Calculated properties

With r²SCAN, we obtain for perovskite samarium nickelate (space group Pnma) a density of 7.88 g cm⁻³, an E_hull (compound itself excluded from the hull) of -90 meV per atom and a Fermi-level density of states of 0.11 per eV per atom.

With r²SCAN, we obtain for Zr2Ti2GaC3 (space group P63/mmc) a density of 5.88 g cm⁻³, an E_hull (compound itself excluded from the hull) of 42 meV per atom, an energy of cohesion of 6.70 eV/atom and a Fermi-level density of states of 0.20 per eV per atom.

Calculations on NaNb3O8 (space group Pmmn) with r²SCAN yield a density of 4.18 g cm⁻³, an E_hull (compound itself excluded from the hull) of 23 meV per atom and an energy of cohesion of 6.42 eV/atom.

Calculations on YZnSn (space group P63/mmc) with r²SCAN yield a density of 6.52 g cm⁻³, an E_hull (compound itself excluded from the hull) of -62 meV per atom, an energy of cohesion of 3.62 eV/atom and a Fermi-level density of states of 0.15 per eV per atom.

Calculations on C14 Laves phase YRe2 with r²SCAN yield a density of 13.75 g cm⁻³, an E_hull (compound itself excluded from the hull) of -174 meV per atom, an energy of cohesion of 6.63 eV/atom and a Fermi-level density of states of 0.71 per eV per atom.

Calculations on Ca3Al2Ge2 (space group Immm) with r²SCAN yield a density of 3.05 g cm⁻³, an E_hull (compound itself excluded from the hull) of -12 meV per atom, an energy of cohesion of 3.64 eV/atom and a Fermi-level density of states of 0.25 per eV per atom.

Calculations on TcAl6 (space group Cmcm) with r²SCAN yield a density of 3.88 g cm⁻³, an energy of cohesion of 4.25 eV/atom and a Fermi-level density of states of 0.216 per eV per atom. As measured, TcAl6 (Cmcm) has a density of 3.83 g/cm³ (X-ray).

Calculations on Ba8Ca7CdMo8F56 (space group P1) with r2SCAN+U yield a density of 4.58 g cm⁻³ and an E_hull (compound itself excluded from the hull) of 27 meV per atom.

Calculations on Ba2InGaO5 (space group Imma) with r²SCAN yield a density of 6.33 g cm⁻³, an E_hull (compound itself excluded from the hull) of -27 meV per atom and an energy of cohesion of 5.09 eV/atom.

With r²SCAN, we obtain for Pd17In4Se4 (space group I4/m) a density of 10.23 g cm⁻³, an E_hull (compound itself excluded from the hull) of 21 meV per atom, an energy of cohesion of 4.01 eV/atom and a Fermi-level density of states of 0.48 per eV per atom.

With r²SCAN, we obtain for Pd5Se (space group C2/m) a density of 11.00 g cm⁻³, an E_hull (compound itself excluded from the hull) of 48 meV per atom, an energy of cohesion of 3.93 eV/atom and a Fermi-level density of states of 0.80 per eV per atom.

With r²SCAN, we obtain for cubic perovskite YRh3B a density of 9.32 g cm⁻³, an E_hull (compound itself excluded from the hull) of -52 meV per atom, an energy of cohesion of 6.15 eV/atom and a Fermi-level density of states of 0.60 per eV per atom.